First-principles data

PBEsol predicts that CaGa$_{2}$PdPt (I$\bar{4}$m2) (fixed CaPdCuGa$_{2}$ cell) has an ab-plane electron-phonon resistivity at 300 K of 22.72 uOhm cm, a c-axis ρ$_{e}$-ph at 300 K of 20.84 uOhm cm, an electron-phonon interaction constant lambda of 0.479 and a mean free path of electrons at 300 K of 6.392 nm. PBEsol gives Zn7S2Se3Te2 (R3m) a min. optical phonon freq. at Γ (imag. as negative) of 26.98 cm^-1, an isotropic average of the lattice thermal conductivity tensor at 300 K of 8.662 W m⁻¹ K⁻¹, a phonon thermal conductivity perpendicular to the c-axis at 300 K of 9.515 W m⁻¹ K⁻¹ and an isotropic average of the lattice thermal conductivity tensor at 300 K in the absence of isotopic disorder of 8.953 W m⁻¹ K⁻¹. r2SCAN gives Cu$_{7}$Ge (Fm$\bar{3}$m) (applied [110]–[001] shear of +0.75%) an average nearest-neighbor distance ⟨d$_{NN}$⟩ of 2.554 angstrom, a shortest center-to-vertex distance in the Ge coordination polyhedron of 2.554 angstrom and a longest Ge–neighbour distance in the first coordination sphere of 2.567 angstrom. r2SCAN+D3(BJ) gives InAl6N7 (R3m) (+1% uniaxial strain along [0001], other dimensions held) an E$_{strain}$ of 1.539 meV per atom and a longitudinal stress in uniaxial tension (+) or compression (−) of 4.456 GPa.